With r²SCAN+rVV10, we obtain for the etch step (*Si)3Si(OH) + HCl(g) → (*Si)3SiCl + H2O(g) (HCl replacing OH) on OH-Si(111) (every atop Si site bearing one OH) (cell area 1.15 nm²) (remark: its k-points omit Γ, so the gap may be too wide; the saddle covers only a later part of the step) a calculated thin-slab band gap including surface states at the transition state of 1.32 eV. With HSE06-D3(BJ)//r²SCAN+rVV10, we obtain for the etch step (*O)3Si(CH3) + HF(g) + NH3(g) → (*O)3SiF + CH4(g) + NH3(g) (HF replacing CH3, with NH3 as the proton's relay) on a-SiO₂ with Si-CH₃ species at an areal density of 4.1 nm⁻² (Si center with bond distances of 1.62, 1.64 and 1.67 Å to O and 1.85 Å to C before reaction, 1.85 Å bond cleaved, 1.45 nm² simulation cell) (remark: one patch of a glass that a learned potential made; one site of one small amorphous model) a calculated band gap of the thin slab before the reaction step, including surface states of 6.96 eV, a vacuum-referenced highest occupied eigenvalue of the slab prior to the step of -7.94 eV, a lowest unoccupied level of the slab relative to the vacuum level before reaction of -0.98 eV and a calculated thin-slab band gap including surface states at the transition state of 6.07 eV.